First-principles data

samarium aluminate perovskite; PBE0; rigidity modulus μ of the isotropic aggregate: 124 GPa; polycrystalline elastic modulus E: 307 GPa; Poisson coefficient ν in the isotropic approximation: 0.242; elastic modulus C11: 302 GPa; elastic modulus C12: 113 GPa; elastic modulus C13: 115 GPa [observed: shear modulus = 123 GPa (perovskite, isotropic aggregate)]